First-principles data

Task: estimate the r²SCAN-L result for ordered Ba₀.₅Sr₀.₂₅Ca₀.₂₅Se₀.₇₅S₀.₂₅ (Pm, No. 6) (remark: doubtful: it includes the strain energy of another functional's geometry).
Answer: energy relative to the composition-weighted average of Ba₂SrCaSe₄ and Ba₂SrCaS₄ in their P2/m forms 3.462 meV/atom